| compound | case | method | remark | E_a (from the adsorbed state) [eV] | ΔE_TS vs. isolated reactants [eV] |
|---|---|---|---|---|---|
| hydroxylated (0001) surface of α-quartz SiO2 with 9.7 geminal Si-OH groups per nm² | etch step (*O)Si(OH)3 + H2O(g) + NH3(g) → *OH + NH3(g) + Si(OH)4(g) (H2O breaking the last Si-O back bond, with NH3 as the proton's relay; once the site has reacted with 1 H2O), 1.44 nm² cell | RPBE//r²SCAN+rVV10 | r2SCAN+rVV10 missed its lab check on barriers | 0.70 | 0.09 |